Computed values

RPBE predicts that CoMn (Pm-3m) has a density of states within about 0.2 eV of the Fermi level of 0.967 states/eV per atom, a spin polarisation near the Fermi level of 80.92 % and a largest spin moment on one atom of 2.812 μB. LDA (VWN) predicts that HfTa4NbC6 (P3m1) has a density of states within about 0.4 eV of the Fermi level of 0.306 states/eV per atom.